Simulation summary

Crystal & Space group & Case & Method & Remark & Result \\
\hline
CrZn₃Se₄ & P4̄3m, no. 215 & ferromagnetic (001) sheets with alternating magnetization & PBEsol & - & volume 22.4 Å³ per atom \\
Ti₄VIn₃ & I4/mmm, no. 139 & - & SG4 & - & volume 17.5 Å³ per atom \\
Cd4Sb2Te & I4/mmm & - & r2SCAN & - & volume 32.8 Å³ per atom \\
FeRu₄In₅ & P4/mmm, no. 123 & - & LDA & - & D(E) averaged from about 0.2 eV below to about 0.2 eV above EF 1.129 states/eV per atom; spin polarization near EF -26.80 %; maximum atom-resolved spin moment 1.961 μB \\
GdPt₃Ge & P4mm, no. 99 & - & HSE06 & - & total magnetic moment per atom 1.44 μB/atom \\
V3Co4Si & Pmmm & - & LDA & doubtful: it includes the strain energy of another functional's geometry & ΔHf -0.22 eV/atom \\
ZrNbSe₄ & P2/m, no. 10 & - & v2-sregTM & - & D(E) averaged from about 0.2 eV below to about 0.2 eV above EF 0.443 states/eV per atom \\
Pd₅P & Cmme, no. 67 & - & PBEsol & - & ΔHf -0.16 eV/atom \\